| Formula | Space group | Method | Remark | Highest-frequency Γ mode without LO–TO splitting [1/cm] |
|---|---|---|---|---|
| Zr2CrN | R-3m | HSE06 | without LO-TO splitting | 514 |
| Mg2SiGeSb4 | I-4 | PBEsol | without LO-TO splitting | 329 |